Simulation summary

Crystal	Symmetry	System	Method	Remark	Result
ordered Hf0.5Zr0.5O2	Pc, no. 7	defect pair of a missing oxygen atom and an yttrium-on-hafnium substitution (VO–YHf), polar orthorhombic phase, Hf and Zr in alternate (001) planes, charge 0, spin 1/2, on the O site with 2 Hf and 1 Zr at a mean 2.11 Å, about C1 symmetry, nucleus: O with 2 Hf at 2.08 to 2.34 Å and 2 Zr at 2.17 to 2.22 Å, 2.22 Å from the atom with the most spin	r2SCAN on HSE06 geometries	in a test radical the isotropic part was over 25% off the all-electron value	¹⁷O hyperfine coupling (A_xx + A_yy + A_zz)/3 -15.7 MHz; ¹⁷O dipolar hyperfine coupling T (A∥ = a_iso + 2T) -4.76 MHz
hexagonal GeO2	-	hafnium-on-germanium substitution (HfGe), charge +1, spin 1/2, about C1 symmetry, nucleus: O with 1 Ge at 1.85 Å and 1 Hf at 2.11 Å, with the most spin	HSE06 hybrid DFT	-	¹⁷O hyperfine coupling (A_xx + A_yy + A_zz)/3 -47.9 MHz; ¹⁷O dipolar hyperfine coupling T (A∥ = a_iso + 2T) -128 MHz; e²qQ/h for ¹⁷O -13.7 MHz; EFG asymmetry parameter η 0.59; ∫(ρ↑ − ρ↓) dV over the atom's Voronoi cell 0.866 electrons; s-projected spin magnetization within the atom's PAW sphere 0.012 electrons
sapphire (Al2O3)	-	defect pair of a zinc-on-aluminum substitution and a zinc-on-aluminum substitution (ZnAl–ZnAl), charge -1, spin 1/2, about C1 symmetry, nucleus: O with 3 Al at 1.82 to 1.92 Å and 1 Zn at 1.95 Å, 2.65 Å from the atom with the most spin	DD-PBE0 on HSE06 geometries	HSE06, which gave the structure, may spread the hole too far	¹⁷O hyperfine coupling (A_xx + A_yy + A_zz)/3 -5.23 MHz; ¹⁷O dipolar hyperfine coupling T (A∥ = a_iso + 2T) -5.80 MHz; e²qQ/h for ¹⁷O 2.41 MHz; ∫(ρ↑ − ρ↓) dV over the atom's Voronoi cell 0.030 electrons
baddeleyite (ZrO2)	-	palladium-on-zirconium substitution (PdZr), charge -1, spin 1/2, about C1 symmetry, nucleus: O with 3 Zr at 2.15 to 2.36 Å and 1 Pd at 2.19 Å, 2.19 Å from the atom with the most spin	PBEsol on HSE06 geometries	-	¹⁷O hyperfine coupling (A_xx + A_yy + A_zz)/3 -12.1 MHz; ¹⁷O dipolar hyperfine coupling T (A∥ = a_iso + 2T) -3.10 MHz; e²qQ/h for ¹⁷O -3.50 MHz; ∫(ρ↑ − ρ↓) dV over the atom's Voronoi cell 0.017 electrons
alpha-quartz SiO2	-	rhenium-on-silicon substitution (ReSi), charge +1, spin 1, about C2 symmetry, nucleus: O with 1 Si at 1.66 Å and 1 Re at 1.82 Å, 1.82 Å from the atom with the most spin, mean of 2 alike	HSE06 hybrid DFT	-	¹⁷O hyperfine coupling (A_xx + A_yy + A_zz)/3 -4.51 MHz; ¹⁷O dipolar hyperfine coupling T (A∥ = a_iso + 2T) 5.66 MHz; e²qQ/h for ¹⁷O -4.92 MHz; EFG asymmetry parameter η 0.35; ∫(ρ↑ − ρ↓) dV over the atom's Voronoi cell 0.131 electrons; s-projected spin magnetization within the atom's PAW sphere 0.001 electrons
baddeleyite-type HfO2	-	silver interstitial (Ag(i)), charge +2, spin 1/2, about Ci symmetry, nucleus: O with 1 Ag at 2.07 Å and 3 Hf at 2.13 to 2.23 Å, 2.07 Å from the atom with the most spin, mean of 2 alike	r2SCAN on HSE06 geometries	in a test radical the isotropic part was over 25% off the all-electron value	¹⁷O hyperfine coupling (A_xx + A_yy + A_zz)/3 -38.2 MHz; ¹⁷O dipolar hyperfine coupling T (A∥ = a_iso + 2T) -26.4 MHz
hafnon (HfSiO4)	-	cobalt-on-hafnium substitution (CoHf), charge -3, spin 1, about C2v symmetry, nucleus: O with 1 Si at 1.60 Å, 1 Hf at 2.10 Å and 1 Co at 2.15 Å, 2.15 Å from the atom with the most spin, mean of 2 alike	DD-PBE0 on HSE06 geometries	-	¹⁷O hyperfine coupling (A_xx + A_yy + A_zz)/3 -15.6 MHz; ¹⁷O dipolar hyperfine coupling T (A∥ = a_iso + 2T) -1.46 MHz; e²qQ/h for ¹⁷O -2.52 MHz; ∫(ρ↑ − ρ↓) dV over the atom's Voronoi cell 0.008 electrons
cubic Y2O3	Ia-3, no. 206	defect pair of a zirconium-on-yttrium substitution and a calcium-on-yttrium substitution (ZrY–CaY), charge +1, spin 1/2, on the Y site with 6 O at a mean 2.28 Å and the Y site with 6 O at a mean 2.28 Å, about C1 symmetry, nucleus: O with 3 Y at 2.30 to 2.54 Å and 1 Ca at 2.50 Å, with the most spin	r2SCAN on HSE06 geometries	in a test radical the isotropic part was over 25% off the all-electron value	¹⁷O hyperfine coupling (A_xx + A_yy + A_zz)/3 -69.9 MHz; ¹⁷O dipolar hyperfine coupling T (A∥ = a_iso + 2T) -94.9 MHz
beta-Ga2O3	C2/m	N on O's site next to interstitial Ga, charge +1, spin 1/2, on the O site with 3 Ga at a mean 1.87 Å, about Cs symmetry, nucleus: O with 3 Ga at 1.83 to 1.85 Å, 1.85 Å from the atom with the most spin	HSE06 hybrid DFT	this charge is never the stable one	¹⁷O hyperfine coupling (A_xx + A_yy + A_zz)/3 -98.1 MHz; ¹⁷O dipolar hyperfine coupling T (A∥ = a_iso + 2T) -8.72 MHz; e²qQ/h for ¹⁷O 5.71 MHz; EFG asymmetry parameter η 0.19; ∫(ρ↑ − ρ↓) dV over the atom's Voronoi cell 0.065 electrons; s-projected spin magnetization within the atom's PAW sphere 0.011 electrons